Computed values

Task: estimate the DFT-HSE06 result for Mg30MnFeO32 [P4/mmm].
Answer: calculated electronic band gap 3.8 eV

Q: What does DFT-HSE06 give for Tl2Sr3I8 [C2/m]?
A: The calculated minimum direct band gap is 4.47 eV, the calculated Eg (with SOC) is 3.85 eV and the calculated minimum direct band gap with spin-orbit coupling is 3.89 eV.

Task: estimate the DFT-r2SCAN result for Fr3AlF6 [Fm-3m].
Answer: average atomic basin volume of francium from Bader analysis 38.0 Å³, average atomic basin volume of aluminum from Bader analysis 3.0 Å³ and average atomic basin volume of fluorine from Bader analysis 15.5 Å³

Q: What does DFT-r2SCAN give for NaCuSe3 [C2/c]?
A: The real relative permittivity (n² − k²) at 633 nm is -1.8 and the ε2 at 633 nm is 6.9.

Task: estimate the DFT-r2SCAN result for Ca2Mg3Ga [Cm].
Answer: hyperbolic bandwidth 0.00 eV and absorptive part ε2 of the interband dielectric function averaged from 800 to 2500 nm 53

Q: What does DFT-r2SCAN give for Ba3Ru2IrO9 [R-3m]?
A: The Ba 5p electron count per atom (filled states) is 5.9, the band center ε_5p − EF of occupied Ba states is -12.32 eV, the Ru 4d electron count per atom (filled states) is 5.9, the band center ε_4d − EF of occupied Ru states is -4.02 eV, the Ir 5d electron count per atom (filled states) is 6.8 and the band center ε_5d − EF of occupied Ir states is -3.77 eV.

Q: What does DFT-HSE06 give for C8H7N3O2 [P-1]?
A: The calculated minimum direct band gap is 3.79 eV and the calculated Eg (with SOC) is 3.74 eV.

Task: estimate the r²SCAN shifted to the HSE06 gap+SOC result for BaPbIn2Br6 [R3].
Answer: calculated absorption onset relative to the band gap 0.10 eV, direct optical absorption onset E_onset at 10 μm⁻¹ 3.09 eV, optical absorption coefficient for vertical transitions at a wavelength of 589 nm 0.00 per μm and ideal solar cell efficiency η (thickness L = 0.5 μm, direct absorption) 10.4 %

Q: What does DFT-r2SCAN give for K2Al2O(OH)6 [Aea2]?
A: The band-gap shift per unit pressure is 100 meV/GPa, the calculated band gap volume deformation potential is -3.37 eV, the calculated aV (lowest direct gap) is -3.37 eV and the bulk modulus is 33.6 GPa.

Q: What does r²SCAN+rVV10 give for C15H16N2O4S [P-1]?
A: The me* is 13.00 m₀.

Q: What does DFT-r2SCAN give for Hf3C2O [C2/m]?
A: The average Bader charge of Hf is 1.99 e, the average Bader charge of C is -2.24 e and the average Bader charge of O is -1.51 e.

Q: What does DFT-r2SCAN give for Ca3Zn2Si2 [C2/m]?
A: The atomic volume is 23 Å3/atom.